* Tl2GeSe3 [P-1], B substituting for Ge, 1 in 6: PBEsol substitution energy E_sub 0.9 eV